Calculated properties

WSnSe4 in P-6m2, +2.4% biaxial strain in the (0001) plane, other dimensions held by DFT-PBE => density of states within about 0.2 eV of the Fermi energy 0.278 states/eV per atom